Simulation summary

one adsorbed Rh atom on an Cu(100) substrate by RPBE (remark: the same calculation in r2SCAN+rVV10 missed its lab check on barriers) => activation energy for adatom hopping along the easiest direction 0.873 eV, adatom–surface atom exchange barrier, E_ex 0.690 eV